Calculated properties

| Crystal | Case | Functional | Remark | EB(Ni 2p3/2) − EB(substrate Ni 2p3/2) [eV] |
|---|---|---|---|---|
| bare NiSi(010), in the setting Pnma, whose b is the shortest axis | surface Ni atom (bonded to 4 Si, and to Se of the adsorbate; 0.2 Å above the adsorbate-free surface's top heavy atom) beside intact adsorbed H2Se, coverage 0.89 per nm² | PBEsol ΔSCF on r²SCAN+rVV10 geometries | its lab check passed, but had no case like this; the thin slab distorts; the surface is metastable, as it has a lower form; at best metastable, as a reacted form is lower | -0.66 |